Simulation summary

DFT-r2SCAN run on amorphous InGaZnO4, O atom (bonded to 2 In, 1 Ga and 1 Zn at 1.81 to 2.30 Å), defect-free, quenched sample 8 (remark: such values missed their lab check; a learned potential made the glass; the sign means little, as η is near 1) finished: ¹⁷O NMR quadrupolar coupling parameter C_Q = -3.13 MHz, η (EFG) = 0.92
r2SCAN ΔSCF on r2SCAN+rVV10 geometries run on (-111)-oriented monoclinic HfO₂ after surface hydroxylation (2.3 × 10¹⁴ terminal and 2.3 × 10¹⁴ bridging OH groups/cm²), surface Hf atom (bonded to 6 O, and to N of the adsorbate; 1.8 Å below the adsorbate-free surface's top heavy atom; one of 2 alike) beside the adsorbed product of the step O-Hf(NMe2)3* + H2O → O-Hf(NMe2)2(OH)* + HNMe2 (earlier: Hf(NMe2)4 binds at O-H and loses NMe2 as HNMe2), adsorption density 0.76 nm⁻² (remark: its lab check passed, but had no case like this; its calibration, in a metal, may not carry over; the product may have lower forms; less sure for a transition metal in a compound) finished: Hf 4f7/2 XPS binding energy referred to the vacuum level of the surface before adsorption and calibrated to a single measured peak = 21.34 eV